Relaxed structures from a DFT study of Hf on Si's site at the perfect screw dislocation in Si (Fd-3m)

They can include metastable forms and reference structures, such as a clean host or a free molecule. Learned potentials proposed many of the starting structures, and made any amorphous part.

The defect in the dipole's cell (HfSi575, charge -2), relaxed in r2SCAN:
576
Lattice="20.3435 -18.8596 1.9249 19.8426 18.8596 -1.9245 0 0 15.3992" pbc="T T T"
Si 28.894 9.805 -0.956
Si 13.281 8.981 -0.702
Si 26.664 9.052 -0.74
Si 13.275 6.622 -0.632
Si 15.506 9.774 -0.557
Si 24.415 13.003 -0.579
Si 17.763 5.874 -0.468
Si 24.443 5.915 -0.544
Si 19.982 6.679 -0.459
Si 19.976 9.035 -0.499
Si 22.198 9.839 -0.542
Si 15.507 12.13 -0.523
Si 22.193 12.198 -0.488
Si 17.725 12.932 -0.446
Si 17.789 3.52 -0.327
Si 17.705 15.288 -0.309
Si 19.915 16.103 -0.288
Si 13.563 -0.453 0.049
Si 26.731 -0.381 0.042
Si 15.728 0.364 -0.032
Si 39.042 0.384 0.015
Si 19.838 18.455 -0.034
Si 5.59 0.444 0.088
Si 32.445 0.272 0.24
Si 24.662 -3.503 0.385
Si 13.5 -2.813 0.362
Si 5.479 2.79 0.367
Si 34.522 3.493 0.418
Si 26.893 -2.711 0.52
Si 11.315 -3.703 0.648
Si 28.915 0.268 0.584
Si 32.317 2.65 0.587
Si 7.711 3.516 0.612
Si 11.304 -6.023 0.722
Si 7.709 5.893 0.702
Si 29.161 -6.62 0.813
Si 30.014 6.644 0.85
Si 30.015 9.008 0.922
Si 9.054 -6.695 1.044
Si 9.924 6.667 1.042
Si 9.927 9.035 0.955
Si 31.357 -5.782 1.137
Si 31.322 -3.366 1.142
Si 27.782 5.894 1.118
Si 27.785 3.537 1.168
Si 12.156 9.8 1.168
Si 25.55 9.84 1.226
Si 12.199 2.681 1.349
Si 14.407 5.847 1.337
Si 25.545 12.206 1.297
Si 6.762 -2.665 1.379
Si 16.632 6.643 1.432
Si 23.326 6.698 1.392
Si 16.628 8.999 1.383
Si 23.321 9.057 1.364
Si 18.85 9.802 1.426
Si 14.387 12.908 1.394
Si 4.546 -3.492 1.5
Si 33.591 -2.805 1.541
Si 25.567 2.759 1.511
Si 14.421 3.489 1.488
Si 21.105 5.899 1.473
Si 18.843 12.158 1.472
Si 21.06 12.965 1.462
Si 10.278 -0.55 1.608
Si 18.913 2.732 1.63
Si 21.127 3.542 1.602
Si 21.032 15.319 1.608
Si 25.507 0.411 1.847
Si 16.776 -0.432 1.95
Si 23.338 -0.392 1.914
Si 2.188 0.415 1.914
Si 12.397 0.356 1.883
Si 18.984 0.381 1.894
Si 33.645 -0.487 2.012
Si 6.667 -0.34 2.035
Si 35.805 0.376 1.982
Si 19.148 -16.124 2.198
Si 21.36 -15.306 2.214
Si 21.283 -3.542 2.203
Si 16.828 -2.786 2.184
Si 23.496 -2.732 2.244
Si 21.344 -12.95 2.341
Si 19.09 -6.699 2.339
Si 21.309 -5.895 2.346
Si 14.615 -3.592 2.292
Si 35.66 2.717 2.293
Si 4.353 3.576 2.293
Si 16.883 -12.213 2.388
Si 23.563 -12.144 2.413
Si 16.876 -9.858 2.433
Si 23.567 -9.786 2.44
Si 19.097 -9.054 2.386
Si 14.627 -5.948 2.424
Si 14.66 -13.011 2.486
Si 25.799 -6.62 2.507
Si 10.15 -2.774 2.517
Si 12.406 -9.1 2.629
Si 25.788 -8.977 2.573
Si 12.411 -6.749 2.634
Si 28.06 -3.482 2.57
Si 31.157 3.486 2.59
Si 28.038 -5.85 2.69
Si 8.807 2.869 2.658
Si 31.148 5.846 2.715
Si 8.702 0.562 2.935
Si 28.895 9.816 2.896
Si 7.934 -5.872 3.034
Si 28.766 0.527 2.986
Si 11.055 5.857 3.035
Si 32.5 -6.697 3.064
Si 28.908 2.845 3.076
Si 26.674 6.668 3.102
Si 13.275 9.007 3.141
Si 26.671 9.036 3.113
Si 7.942 -3.502 3.156
Si 30.28 -2.749 3.181
Si 11.055 3.489 3.182
Si 13.28 6.643 3.216
Si 24.443 5.915 3.309
Si 19.973 9.029 3.348
Si 15.507 9.774 3.292
Si 22.195 9.832 3.303
Si 15.506 12.127 3.326
Si 24.411 12.993 3.259
Si 24.455 3.562 3.432
Si 17.755 5.866 3.379
Si 19.977 6.673 3.387
Si 22.19 12.19 3.359
Si 17.724 12.933 3.406
Si 34.721 -3.601 3.454
Si 3.397 -2.721 3.483
Si 15.559 2.701 3.471
Si 22.241 2.76 3.547
Si 17.777 3.51 3.517
Si 17.702 15.289 3.546
Si 36.933 -2.787 3.56
Si 19.912 16.103 3.569
Si 3.234 -0.381 3.83
Si 20.088 -0.407 3.849
Si 26.717 -0.361 3.763
Si 36.929 -0.437 3.849
Si 15.6 0.357 3.826
Si 22.274 0.411 3.816
Si 13.375 -0.459 3.93
Si 5.399 0.438 3.906
Si 32.519 0.363 3.947
Si 39.116 0.386 3.873
Si 19.85 18.452 3.864
Si 22.486 -16.094 4.113
Si 17.948 -3.57 4.124
Si 20.159 -2.758 4.097
Si 18.033 -15.337 4.158
Si 24.635 -3.497 4.234
Si 13.486 -2.805 4.21
Si 30.407 -0.572 4.201
Si 5.462 2.796 4.219
Si 18.01 -12.983 4.291
Si 24.683 -12.929 4.34
Si 20.228 -12.177 4.277
Si 20.221 -9.821 4.313
Si 15.752 -6.728 4.337
Si 22.437 -6.66 4.296
Si 17.97 -5.925 4.257
Si 34.524 3.494 4.278
Si 15.754 -9.084 4.373
Si 22.443 -9.017 4.351
Si 24.66 -5.856 4.388
Si 26.856 -2.686 4.354
Si 32.304 2.69 4.427
Si 13.536 -12.24 4.452
Si 26.907 -12.147 4.507
Si 13.534 -9.888 4.512
Si 26.911 -9.792 4.515
Si 11.254 -3.53 4.463
Si 7.649 3.684 4.499
Si 11.263 -5.906 4.558
Si 7.666 6.003 4.569
Si 29.153 -6.682 4.678
Si 30.015 6.654 4.698
Si 29.141 -9.04 4.757
Si 9.929 9.024 4.814
Si 30.017 9.015 4.77
Si 9.048 -6.678 4.9
Si 9.919 6.667 4.891
Si 31.407 -6.016 4.999
Si 27.792 5.896 5.012
Si 31.421 -3.697 5.055
Si 27.791 3.533 5.088
Si 12.164 9.764 5.052
Si 25.54 9.851 5.063
Si 25.535 12.209 5.143
Si 6.771 -2.698 5.199
Si 12.208 2.653 5.227
Si 14.403 5.842 5.187
Si 23.318 6.701 5.239
Si 16.627 8.995 5.233
Si 23.317 9.058 5.212
Si 14.391 12.898 5.249
Si 4.552 -3.508 5.34
Si 14.428 3.476 5.343
Si 21.098 5.901 5.32
Si 16.631 6.637 5.284
Si 18.851 9.8 5.275
Si 18.846 12.158 5.322
Si 21.066 12.967 5.311
Si 33.607 -2.821 5.387
Si 25.568 2.781 5.366
Si 21.116 3.547 5.45
Si 8.682 0.533 5.459
Si 18.903 2.734 5.476
Si 21.041 15.324 5.457
Si 6.563 -0.374 5.742
Si 18.959 0.383 5.724
Si 25.622 0.435 5.667
Si 33.668 -0.468 5.771
Si 16.77 -0.434 5.755
Si 23.415 -0.379 5.755
Si 2.206 0.413 5.825
Si 35.832 0.357 5.807
Si 12.297 0.325 5.878
Si 19.163 -16.124 6.047
Si 16.822 -2.785 6.026
Si 21.373 -15.312 6.063
Si 14.612 -3.594 6.137
Si 21.281 -3.535 6.057
Si 23.495 -2.722 6.101
Si 35.672 2.698 6.135
Si 21.351 -12.957 6.192
Si 16.882 -12.21 6.24
Si 19.097 -9.051 6.239
Si 19.09 -6.695 6.193
Si 21.309 -5.89 6.199
Si 4.35 3.575 6.152
Si 14.661 -13.011 6.341
Si 23.57 -12.154 6.264
Si 16.875 -9.854 6.285
Si 23.564 -9.799 6.291
Si 14.629 -5.949 6.266
Si 25.791 -9.019 6.419
Si 12.405 -6.731 6.438
Si 25.786 -6.658 6.351
Si 28.005 -3.515 6.388
Si 8.813 2.757 6.367
Si 12.403 -9.087 6.454
Si 28.012 -5.878 6.534
Si 10.159 -2.883 6.509
Si 31.125 3.48 6.451
Si 31.135 5.847 6.564
Si 30.368 -0.597 6.681
Si 28.892 9.812 6.746
Si 10.262 -0.575 6.784
Si 7.918 -5.868 6.891
Si 30.257 -2.908 6.9
Si 11.038 5.85 6.884
Si 26.648 6.728 6.94
Si 32.515 -6.75 6.977
Si 7.911 -3.503 7.035
Si 28.895 2.775 7.013
Si 11.024 3.481 7.007
Si 13.281 8.975 7.009
Si 26.655 9.074 6.956
Si 13.275 6.618 7.072
Si 15.507 9.767 7.144
Si 24.417 13 7.115
Si 17.764 5.873 7.233
Si 24.434 5.927 7.157
Si 19.984 6.677 7.241
Si 19.977 9.034 7.201
Si 22.2 9.837 7.155
Si 15.506 12.122 7.181
Si 22.194 12.195 7.212
Si 34.723 -3.61 7.305
Si 3.415 -2.721 7.327
Si 15.577 2.71 7.331
Si 24.443 3.574 7.283
Si 17.724 12.929 7.257
Si 36.927 -2.793 7.418
Si 22.232 2.765 7.392
Si 17.791 3.52 7.375
Si 17.701 15.284 7.398
Si 19.911 16.101 7.416
Si 32.385 0.299 7.634
Si 22.261 0.412 7.632
Si 3.368 -0.379 7.701
Si 20.062 -0.405 7.683
Si 26.621 -0.388 7.675
Si 36.87 -0.446 7.717
Si 15.731 0.367 7.672
Si 39.058 0.38 7.734
Si 19.83 18.451 7.689
Si 13.566 -0.451 7.751
Si 5.591 0.442 7.794
Si 20.15 -2.755 7.946
Si 28.727 0.556 7.869
Si 22.482 -16.093 7.978
Si 18.038 -15.341 8.005
Si 17.939 -3.565 7.973
Si 18.01 -12.987 8.138
Si 20.228 -12.18 8.124
Si 22.433 -6.666 8.146
Si 17.963 -5.921 8.109
Si 24.632 -3.51 8.08
Si 13.502 -2.81 8.063
Si 5.478 2.787 8.07
Si 34.514 3.464 8.111
Si 24.684 -12.93 8.202
Si 20.219 -9.825 8.162
Si 15.75 -9.082 8.224
Si 22.44 -9.022 8.2
Si 15.744 -6.725 8.189
Si 24.655 -5.868 8.234
Si 26.852 -2.709 8.214
Si 32.297 2.634 8.236
Si 13.524 -12.23 8.301
Si 11.316 -3.699 8.349
Si 7.71 3.512 8.315
Si 26.9 -12.132 8.406
Si 13.522 -9.866 8.358
Si 26.905 -9.782 8.394
Si 11.305 -6.019 8.423
Si 7.707 5.888 8.406
Si 29.143 -6.68 8.526
Si 29.141 -9.04 8.61
Si 30.017 6.663 8.553
Si 30.021 9.023 8.625
Si 9.054 -6.689 8.745
Si 9.923 6.659 8.749
Si 9.925 9.024 8.668
Si 27.761 6.003 8.847
Si 31.374 -5.948 8.853
Si 31.373 -3.598 8.905
Si 27.746 3.685 8.9
Si 12.158 9.778 8.894
Si 25.545 9.853 8.928
Si 14.407 5.85 9.043
Si 25.544 12.214 8.996
Si 6.763 -2.666 9.079
Si 12.2 2.682 9.051
Si 16.633 6.643 9.134
Si 23.324 6.704 9.097
Si 16.628 8.999 9.086
Si 23.32 9.061 9.066
Si 18.851 9.801 9.127
Si 14.383 12.905 9.095
Si 4.547 -3.495 9.199
Si 33.588 -2.839 9.228
Si 25.563 2.794 9.207
Si 14.422 3.491 9.192
Si 21.105 5.9 9.176
Si 18.843 12.157 9.174
Si 21.061 12.963 9.161
Si 10.28 -0.548 9.307
Si 18.916 2.734 9.335
Si 21.13 3.544 9.311
Si 21.031 15.317 9.309
Si 25.484 0.438 9.522
Si 33.475 -0.505 9.563
Si 23.323 -0.382 9.605
Si 35.689 0.338 9.647
Si 2.182 0.413 9.627
Si 12.399 0.357 9.585
Si 18.988 0.384 9.61
Si 16.779 -0.43 9.658
Si 6.671 -0.341 9.738
Si 19.148 -16.127 9.903
Si 21.359 -15.309 9.918
Si 21.279 -3.54 9.904
Si 16.831 -2.783 9.888
Si 23.488 -2.723 9.944
Si 21.341 -12.954 10.044
Si 19.088 -6.701 10.041
Si 21.307 -5.894 10.048
Si 14.618 -3.589 9.994
Si 35.636 2.683 9.989
Si 4.351 3.577 9.996
Si 16.876 -12.223 10.086
Si 23.559 -12.15 10.115
Si 16.872 -9.864 10.133
Si 23.56 -9.793 10.142
Si 19.094 -9.058 10.087
Si 14.63 -5.944 10.125
Si 14.653 -13.031 10.178
Si 25.784 -6.637 10.205
Si 28.018 -3.518 10.248
Si 10.152 -2.771 10.217
Si 12.412 -9.091 10.33
Si 25.779 -8.989 10.275
Si 12.415 -6.742 10.335
Si 28.774 0.568 10.32
Si 31.151 3.468 10.269
Si 28.017 -5.877 10.387
Si 8.808 2.869 10.36
Si 31.156 5.834 10.405
Si 8.705 0.562 10.637
Si 28.897 9.822 10.602
Si 7.935 -5.869 10.735
Si 28.903 2.853 10.727
Si 11.056 5.856 10.741
Si 32.5 -6.726 10.818
Si 30.254 -2.872 10.807
Si 26.662 6.722 10.828
Si 26.663 9.074 10.828
Si 7.944 -3.501 10.857
Si 11.056 3.488 10.885
Si 13.28 6.644 10.927
Si 13.275 9.008 10.864
Si 24.444 5.926 11.016
Si 19.974 9.03 11.05
Si 15.507 9.779 10.995
Si 22.196 9.834 11.006
Si 15.502 12.134 11.03
Si 24.412 12.993 10.963
Si 24.468 3.571 11.144
Si 17.757 5.867 11.082
Si 19.978 6.673 11.09
Si 22.19 12.191 11.06
Si 17.721 12.937 11.105
Si 34.707 -3.603 11.161
Si 3.397 -2.723 11.183
Si 15.561 2.701 11.173
Si 17.78 3.511 11.221
Si 17.695 15.292 11.244
Si 36.915 -2.789 11.262
Si 22.255 2.764 11.255
Si 19.906 16.104 11.266
Si 26.787 -0.325 11.364
Si 3.238 -0.382 11.534
Si 36.821 -0.441 11.546
Si 15.601 0.358 11.531
Si 22.312 0.415 11.537
Si 19.828 18.454 11.547
Si 30.235 -0.675 11.567
Si 13.376 -0.458 11.632
Si 20.115 -0.402 11.562
Si 32.404 0.275 11.595
Si 5.401 0.439 11.608
Si 39.043 0.377 11.572
Si 22.485 -16.096 11.818
Si 17.954 -3.568 11.827
Si 20.167 -2.754 11.803
Si 18.013 -15.354 11.859
Si 24.655 -3.473 11.923
Si 13.487 -2.803 11.912
Si 5.465 2.798 11.92
Si 17.999 -12.996 11.99
Si 24.683 -12.928 12.042
Si 20.22 -12.182 11.978
Si 20.219 -9.823 12.014
Si 15.755 -6.728 12.037
Si 22.445 -6.652 11.997
Si 17.973 -5.924 11.959
Si 26.876 -2.642 12.037
Si 34.493 3.454 11.979
Si 13.537 -12.246 12.145
Si 15.755 -9.085 12.072
Si 22.443 -9.013 12.053
Si 24.669 -5.837 12.087
Si 32.26 2.623 12.113
Si 26.906 -12.143 12.209
Si 13.537 -9.891 12.209
Si 26.911 -9.787 12.217
Si 11.256 -3.526 12.163
Si 7.651 3.688 12.2
Si 11.265 -5.901 12.259
Si 7.668 6.009 12.27
Si 29.146 -6.667 12.384
Si 30.028 6.643 12.393
Si 29.138 -9.028 12.461
Si 9.93 9.039 12.515
Si 30.023 9.007 12.469
Si 9.051 -6.673 12.603
Si 9.92 6.678 12.593
Si 31.381 -5.957 12.719
Si 27.804 5.894 12.699
Si 31.352 -3.623 12.807
Si 27.832 3.528 12.768
Si 12.155 9.804 12.76
Si 25.537 9.859 12.782
Si 6.772 -2.697 12.899
Si 12.209 2.652 12.928
Si 14.406 5.838 12.889
Si 23.319 6.703 12.946
Si 16.629 8.998 12.934
Si 23.316 9.06 12.917
Si 25.533 12.215 12.852
Si 14.385 12.914 12.95
Si 4.553 -3.509 13.04
Si 14.429 3.474 13.044
Si 21.1 5.901 13.023
Si 16.631 6.64 12.984
Si 18.852 9.803 12.975
Si 18.846 12.161 13.019
Si 21.067 12.969 13.01
Si 33.574 -2.835 13.085
Si 25.609 2.785 13.067
Si 8.684 0.534 13.159
Si 18.909 2.734 13.178
Si 21.122 3.546 13.154
Si 21.041 15.326 13.152
Si 6.566 -0.373 13.441
Si 18.97 0.382 13.427
Si 25.766 0.443 13.36
Si 33.508 -0.499 13.519
Si 16.778 -0.435 13.457
Si 23.516 -0.366 13.463
Si 2.191 0.415 13.516
Si 35.704 0.353 13.516
Si 12.294 0.325 13.578
Si 19.149 -16.129 13.747
Si 16.824 -2.785 13.726
Si 21.364 -15.314 13.763
Si 14.614 -3.594 13.837
Si 21.303 -3.526 13.758
Si 23.525 -2.713 13.802
Si 35.648 2.695 13.843
Si 4.351 3.581 13.849
Si 21.351 -12.955 13.891
Si 16.869 -12.227 13.938
Si 19.094 -9.054 13.939
Si 19.094 -6.695 13.894
Si 21.316 -5.885 13.899
Si 14.644 -13.037 14.036
Si 23.572 -12.143 13.964
Si 16.87 -9.865 13.984
Si 23.577 -9.782 13.99
Si 25.82 -6.607 14.05
Si 14.63 -5.949 13.965
Hf 30.539 0.384 13.991
Si 25.806 -8.981 14.117
Si 12.407 -6.732 14.137
Si 28.102 -3.381 14.064
Si 8.815 2.758 14.065
Si 12.407 -9.089 14.151
Si 28.046 -5.776 14.226
Si 10.159 -2.882 14.209
Si 31.139 3.465 14.166
Si 31.147 5.842 14.266
Si 30.279 -2.384 14.505
Si 10.261 -0.576 14.485
Si 7.918 -5.867 14.594
Si 28.944 2.615 14.631
Si 11.039 5.852 14.581
Si 26.663 6.699 14.64
Si 32.493 -6.695 14.692
Si 7.911 -3.502 14.735
Si 11.024 3.483 14.705
Si 34.711 -3.594 15.008
Si 3.415 -2.721 15.025
Si 15.577 2.706 15.029
Si 24.461 3.561 14.982
Si 36.92 -2.787 15.116
Si 22.245 2.761 15.092
Si 22.304 0.408 15.325
Si 3.366 -0.377 15.389
Si 20.091 -0.405 15.377
Si 36.846 -0.437 15.393
Si 20.159 -2.755 15.644
Si 22.483 -16.09 15.674
Si 18.022 -15.349 15.703
Si 17.945 -3.564 15.671
Si 18.003 -12.993 15.837
Si 20.223 -12.182 15.821
Si 22.443 -6.661 15.845
Si 17.965 -5.921 15.806
Si 24.69 -12.921 15.899
Si 20.221 -9.826 15.86
Si 15.749 -9.084 15.923
Si 22.443 -9.018 15.898
Si 15.745 -6.726 15.887
Si 24.667 -5.859 15.934
Si 13.532 -12.234 15.998
Si 26.906 -12.114 16.103
Si 13.522 -9.87 16.055
Si 26.918 -9.758 16.089
Si 29.151 -8.995 16.303
